Compound; System; Functional; Remark; Depth of the projectile (at 1.3 fs) [Å]; Depth of the projectile (at 11.6 fs) [Å]; Depth of the projectile (at 22.4 fs) [Å]; Depth of the projectile (at 33.6 fs) [Å]; Depth of the projectile (at 36.1 fs) [Å]; Depth of the projectile (at 46.2 fs) [Å]
F-terminated Si(100)-(2×1) (one F per dimer atom); one impact of a neutral 25 eV Xe atom, incident along the normal, aimed at a point 0.1 Å from the highest Si atom, on a line that passes 0.59 Å from F 1.5 Å above the top and 0.10 Å from Si at the top, slab at 0 K, depths below the host's highest atom, negative above it; r2SCAN molecular dynamics; one trajectory, not a mean; -5.09; -4.47; -3.82; -3.17; -3.05; -2.56